DFT results

r²SCAN gives an O atom (bonded to 3 In and 1 Zn; 2.94 Å from the defect) at an O vacancy (charge 0; the missing O was bonded to 2 In and 2 Zn; nearest metals In at 1.7 Å, In at 2.0 Å, Zn at 2.1 Å, Zn at 2.5 Å and In at 3.6 Å) in a-In-Zn-O (cation ratio In:Zn = 1:1) (remark: not checked against measurements; a learned potential made the glass; with the core hole its sign may differ) a ΔE_B(O 1s, initial state) with respect to the pristine-film O average of -0.05 eV and a ΔE_B(O 1s, initial state) with respect to the same site in the defect-free cell of -0.28 eV.
r²SCAN gives an O atom (bonded to 2 In and 1 Ga; 3.18 Å from the defect) at an O vacancy (charge 0; the missing O was bonded to 2 In, 1 Ga and 1 Zn; nearest metals In at 1.4 Å, Ga at 1.7 Å, In at 2.5 Å, Zn at 2.6 Å and In at 3.5 Å) in amorphous oxide with a metal composition of In:Ga:Zn = 10:1:1 (remark: not checked against measurements; a learned potential made the glass; with the core hole its sign may differ) a ΔE_B(O 1s, initial state) with respect to the pristine-film O average of -0.27 eV and a ΔE_B(O 1s, initial state) with respect to the same site in the defect-free cell of -0.10 eV.
r²SCAN predicts that an O atom (bonded to 1 In and 2 Ga; 3.48 Å from the defect) at interstitial H (charge +1; as a hydroxyl; nearest metals Ga at 2.5 Å, Ga at 2.7 Å, Ga at 2.7 Å, In at 2.7 Å and Ga at 3.3 Å) in a-In-Ga-O (cation ratio In:Ga = 1:2) (remark: not checked against measurements; a learned potential made the glass; without the cell's charged background, about 0.2 eV higher per unit of positive charge; with the core hole its sign may differ) has a ΔE_B(O 1s, initial state) with respect to the pristine-film O average of 0.20 eV and a ΔE_B(O 1s, initial state) with respect to the same site in the defect-free cell of 0.00 eV.
r²SCAN gives an O atom (bonded to 3 In; 2.70 Å from the defect) at an O vacancy with one H 3.7 Å away (charge -1; as H on metal; the missing O was bonded to 1 In and 2 Ga; the metals nearest to the vacant site are In at 1.5 Å, In at 2.0 Å, In at 2.4 Å, In at 3.3 Å and Ga at 3.3 Å) in a-In-Ga-O (cation ratio In:Ga = 1:1) (remark: not checked against measurements; a learned potential made the glass; it may ionize in a larger cell; metals trap two of the electrons, and in HSE06 such forms are almost never as stable as charge +1; without the cell's charged background, about 0.2 eV higher per unit of positive charge; with the core hole its sign may differ) a ΔE_B(O 1s, initial state) with respect to the pristine-film O average of 0.03 eV and a ΔE_B(O 1s, initial state) with respect to the same site in the defect-free cell of 0.30 eV.
r²SCAN gives an O atom (bonded to 4 Zn; to 5 Zn without the defect; 2.99 Å from the defect) at interstitial H (charge +1; as a hydroxyl; nearest metals Zn at 2.4 Å, Zn at 2.5 Å, Zn at 2.6 Å, Zn at 2.8 Å and Zn at 2.8 Å) in a-Ga-Zn-O (cation ratio Ga:Zn = 1:5) (remark: not checked against measurements; a learned potential made the glass; without the cell's charged background, about 0.2 eV higher per unit of positive charge; with the core hole its sign may differ) a ΔE_B(O 1s, initial state) with respect to the pristine-film O average of -0.19 eV and a ΔE_B(O 1s, initial state) with respect to the same site in the defect-free cell of -0.01 eV.
r²SCAN gives an O atom (bonded to 2 Ga and 1 Zn; 1.67 Å from the defect) at an O vacancy holding one H (charge -1; as H on metal; the missing O was bonded to 2 Ga and 1 Zn; nearest metals Ga at 1.7 Å, Zn at 1.9 Å, Ga at 2.5 Å, Zn at 3.2 Å and Ga at 3.3 Å) in amorphous oxide with a metal composition of In:Ga:Zn = 1:3:6 (remark: not checked against measurements; a learned potential made the glass; it may ionize in a larger cell; metals trap two of the electrons, and in HSE06 such forms are almost never as stable as charge +1; without the cell's charged background, about 0.2 eV higher per unit of positive charge; with the core hole its sign may differ) a ΔE_B(O 1s, initial state) with respect to the pristine-film O average of -0.45 eV and a ΔE_B(O 1s, initial state) with respect to the same site in the defect-free cell of -0.27 eV.
r²SCAN predicts that an O atom (bonded to 2 In and 1 Zn; 3.96 Å from the defect) at an O vacancy holding one H (charge -1; as H on metal; the missing O was bonded to 2 In, 1 Ga and 1 Zn; nearest metals In at 1.7 Å, Ga at 2.0 Å, In at 2.4 Å, Zn at 2.7 Å and Zn at 3.4 Å) in underdense amorphous InGaZnO4 of density 4.75 g/cm³ (remark: not checked against measurements; a learned potential made the glass; it may ionize in a larger cell; metals trap two of the electrons, and in HSE06 such forms are almost never as stable as charge +1; without the cell's charged background, about 0.2 eV higher per unit of positive charge; with the core hole its sign may differ) has a ΔE_B(O 1s, initial state) with respect to the pristine-film O average of 0.16 eV and a ΔE_B(O 1s, initial state) with respect to the same site in the defect-free cell of 0.20 eV.
r²SCAN gives an O atom (bonded to 2 In and 2 Zn; 3.93 Å from the defect) at an O vacancy holding one H (charge -1; as H on metal; the missing O was bonded to 3 In and 1 Zn; nearest metals In at 1.6 Å, In at 2.0 Å, Zn at 2.3 Å, In at 2.7 Å and In at 3.6 Å) in a-In-Zn-O (cation ratio In:Zn = 1:3) (remark: not checked against measurements; a learned potential made the glass; it may ionize in a larger cell; metals trap two of the electrons, and in HSE06 such forms are almost never as stable as charge +1; without the cell's charged background, about 0.2 eV higher per unit of positive charge; with the core hole its sign may differ) a ΔE_B(O 1s, initial state) with respect to the pristine-film O average of -0.12 eV and a ΔE_B(O 1s, initial state) with respect to the same site in the defect-free cell of -0.29 eV.
r²SCAN gives an O atom (bonded to 3 In; 3.17 Å from the defect) at an O vacancy holding two H (charge 0; as two H on metals; the missing O was bonded to 4 In; nearest metals In at 2.1 Å, In at 2.2 Å, In at 2.4 Å, In at 2.9 Å and In at 3.9 Å) in a-In2O3 (remark: not checked against measurements; a learned potential made the glass; with the core hole its sign may differ) a ΔE_B(O 1s, initial state) with respect to the pristine-film O average of -0.53 eV and a ΔE_B(O 1s, initial state) with respect to the same site in the defect-free cell of 0.16 eV.
r²SCAN predicts that an O atom (bonded to 3 Ga; 2.73 Å from the defect) at an O vacancy (charge 0; the missing O was bonded to 3 Ga; nearest metals Ga at 1.4 Å, Ga at 1.7 Å, Ga at 2.0 Å, Ga at 3.3 Å and Ga at 3.7 Å) in amorphous oxide with a metal composition of In:Ga:Zn = 1:4:1 (remark: not checked against measurements; a learned potential made the glass; includes a lasting rearrangement of the glass; with the core hole its sign may differ) has a ΔE_B(O 1s, initial state) with respect to the pristine-film O average of 0.49 eV and a ΔE_B(O 1s, initial state) with respect to the same site in the defect-free cell of 0.89 eV.
r²SCAN predicts that an O atom (bonded to 2 In, 1 Ga and 1 Zn; 3.35 Å from the defect) at an O vacancy holding two H (charge 0; as two H on metals; the missing O was bonded to 3 In; nearest metals In at 1.9 Å, In at 2.1 Å, In at 2.3 Å, In at 3.1 Å and Ga at 3.4 Å) in amorphous oxide with a metal composition of In:Ga:Zn = 2:1:1 (remark: not checked against measurements; a learned potential made the glass; with the core hole its sign may differ) has a ΔE_B(O 1s, initial state) with respect to the pristine-film O average of 0.16 eV and a ΔE_B(O 1s, initial state) with respect to the same site in the defect-free cell of 0.33 eV.
r²SCAN gives an O atom (bonded to 3 Ga; 3.32 Å from the defect) at interstitial H (charge -1; as a hydroxyl; nearest metals Ga at 2.4 Å, Ga at 2.5 Å, Ga at 2.8 Å, Ga at 3.0 Å and Ga at 3.0 Å) in a-Ga2O3 (remark: not checked against measurements; a learned potential made the glass; metals trap two of the electrons; includes a lasting rearrangement of the glass; without the cell's charged background, about 0.2 eV higher per unit of positive charge; with the core hole its sign may differ) a ΔE_B(O 1s, initial state) with respect to the pristine-film O average of -0.24 eV and a ΔE_B(O 1s, initial state) with respect to the same site in the defect-free cell of -0.34 eV.